First-principles data

crystal  symmetry  case  method  remark  result
anti-ReO3-type sodium nitride  -  -  MS0  -  near-Fermi-level density of states (DOS, window half-width ≈ 0.4 eV) 0.643 states/eV per atom
NiLaP  P63/mmc, no. 194  -  BEEF-vdW  -  near-Fermi-level density of states (DOS, window half-width ≈ 0.4 eV) 0.543 states/eV per atom
PoSe3  Im-3m, no. 229  -  PBEsol+SOC  -  near-Fermi-level density of states (DOS, window half-width ≈ 0.4 eV) 0.579 states/eV per atom
WTi8CrC10  C2/m  neutral Cr-on-Ti antisite (site 3 of 4), 40-atom cell  DFT (r2SCAN)  -  near-Fermi-level density of states (DOS, window half-width ≈ 0.4 eV) 0.248 states/eV per atom; electron spin polarization in an energy window around EF 19.17 %; total magnetic moment per cell 6.523 μ_B; largest local magnetic moment (spin contribution) 2.133 μ_B
MoNb7  P4/mmm, no. 123  neutral V_Nb defect (site 1 of 4), 32-atom simulation cell  DFT (r2SCAN)  -  near-Fermi-level density of states (DOS, window half-width ≈ 0.4 eV) 1.177 states/eV per atom
WMo14Al  P4/mmm  neutral Mo vacancy (site 1 of 5), 32-atom cell  hybrid DFT (HSE06)  -  near-Fermi-level density of states (DOS, window half-width ≈ 0.4 eV) 0.531 states/eV per atom
ZnMn3La2Ge4  P-4m2, no. 115  neutral V_La defect, 30-atom simulation cell  DFT (LDA)  -  near-Fermi-level density of states (DOS, window half-width ≈ 0.4 eV) 0.620 states/eV per atom; electron spin polarization in an energy window around EF -18.74 %; total magnetic moment per cell 23.99 μ_B; largest local magnetic moment (spin contribution) 3.605 μ_B
PdTe2  P-3m1  Pt substituting for Pd, 1 in 9  hybrid DFT (HSE06)  -  near-Fermi-level density of states (DOS, window half-width ≈ 0.4 eV) 0.350 states/eV per atom
In6NSb2PAs2  Cm  -  DFT (r2SCAN)  -  near-Fermi-level density of states (DOS, window half-width ≈ 0.4 eV) 0.117 states/eV per atom; mixing energy relative to In6NP3As2 and In6NSb3As2 in the Cm structure 9.219 meV/atom
NbTa3Hf4N4  I4mm, no. 107  -  r²SCAN+SOC  -  near-Fermi-level density of states (DOS, window half-width ≈ 0.4 eV) 0.437 states/eV per atom; mixing energy relative to HfNbN and HfTaN in the P4/nmm structure 0.902 meV/atom
TiPo  P63/mmc  Hf substituting for Ti, 5.56% Hf  DFT (r2SCAN)  doubtful: it relaxed to a cell whose proportions differ from the given one's by over 8%  near-Fermi-level density of states (DOS, window half-width ≈ 0.4 eV) 1.051 states/eV per atom
Pt9Ti2Zr  P4/mmm, no. 123  Ta_Ti defect, 1 out of 4  DFT (r2SCAN)  doubtful: the average over energy may be far from the value at the Fermi level itself, and can even change the other way  near-Fermi-level density of states (DOS, window half-width ≈ 0.4 eV) 0.715 states/eV per atom